Calculated properties

Within PBEsol, CrNa3O4 in I-42m is found to have a density of states within about 0.2 eV of the Fermi level of 0.525 states/eV per atom, a spin polarisation near the Fermi level of 100 % and a largest spin moment on one atom of 0.885 μB.
Within MS1, AlGaN2Ti6 in Amm2 (on the lattice of Zr6AlGaN2) is found to have a density of states within about 0.2 eV of the Fermi level of 0.712 states/eV per atom.
Within PBEsol, Mo2N in I4_1/amd (+2.4% uniaxial strain along [110]) is found to have a density of states within about 0.2 eV of the Fermi level of 0.684 states/eV per atom, an energy relative to the unstrained cell of 8.129 meV/atom and a uniaxial stress, positive in tension of 9.270 GPa.
CuFeHf4P2 in Pm (+3% uniaxial strain along [001]) was studied in HSE06, where its density of states within about 0.2 eV of the Fermi level equals 0.348 states/eV per atom.
Fe3Ni2 in P4/mmm (+1.6% uniaxial strain along [100]) was studied in HSE06 (remark: doubtful: the cells may be in different spin or electronic states, so their differences needn't come from the stated change), where its density of states within about 0.2 eV of the Fermi level equals 0.422 states/eV per atom, its spin polarisation near the Fermi level equals -56.76 % and its largest spin moment on one atom equals 3.260 μB. As measured, unstrained Fe0.6Ni0.4 (alloy, Fm-3m) has an ordered moment of 2.44 μB (polycrystal, for Fe, 298 K, disordered, neutron scattering).
Within AM05, CV2 in P-3m1 (+2% biaxial strain in the (11-20) plane) is found to have a density of states within about 0.2 eV of the Fermi level of 0.517 states/eV per atom and a mean Fermi velocity of 2.070 10⁵ m/s.
TaIr3Al2 in P4/mmm (at 5 GPa) was studied in optB86b-vdW, where its density of states within about 0.2 eV of the Fermi level equals 0.263 states/eV per atom.
Within PBEsol, CGe3Sn in Imm2 is found to have a density of states within about 0.2 eV of the Fermi level of 0.208 states/eV per atom.